First-principles data

scheelite-type uranium(IV) silicate
functional: PBEsol
remark: doubtful
density of states within about 0.4 eV of the Fermi level: 0.875 states/eV per atom
spin polarisation near the Fermi level: 99.12 %

LiMgFeO3 (space group C2), Mn substituting for Fe, 1 in 8
functional: r²SCAN
lattice constant a: 5.054 Å
lattice constant b: 8.913 Å
lattice constant c: 2.951 Å
mean distance from the doped site to its 6 nearest neighbours: 2.017 Å
change in volume per atom: -0.006 %

MnTiVS4 (space group Cm, #8)
functional: HSE06
remark: doubtful: it includes the strain energy of another functional's geometry
formation energy: -1.08 eV/atom

MgCN2 (magnesium cyanamide) (space group P63/mmc, #194), (11-20)-oriented surface, film thickness 6.5 Å
functional: PBEsol
ionization energy: 5.48 eV

BeO (beryllium oxide) (space group P42/mnm, #136), Be-site Ge (Ge_Be), site fraction 1/16
functional: LDA
remark: doubtful: it includes the strain energy of another functional's geometry
substitution energy: 6.75 eV

InGaBP3 (space group Cm, #8), neutral In-site vacancy (V_In), 36-site supercell, all Δμ = 0 relative to the elemental phases
functional: r²SCAN
formation energy: 3.15 eV

HgZn2Se2Te (space group P3m1, #156)
functional: PBEsol
bulk modulus: 54 GPa

YTl2InBr6 (space group R3), Hg substituting for In, 1 in 4
functional: HSE06
remark: doubtful: it includes the strain energy of another functional's geometry
substitution energy: 1.63 eV